Simulation summary

Na6H2ClF3 (Cm) by HSEsol -> formation energy referenced to the P-3m1 phases of Na3HF2 and Na3HCl2 39.64 meV per atom